gas-phase dissociation Rh(hfac)(cod) → Rh(hfac) + cod, cod: 1,5-cyclooctadiene, hfac: hexafluoroacetylacetonato by ωB97M-V//ωB97X-D3(BJ) (remark: not checked against measurements; a ground state's spin is unsure) -> bond dissociation energy (BDE) at 0 K 3.59 eV
the gas-phase dissociation MgCp(SH) → MgCp + SH by CCSD(T)//ωB97X-D3(BJ) (remark: not checked against measurements) -> bond dissociation energy (BDE) at 0 K 3.65 eV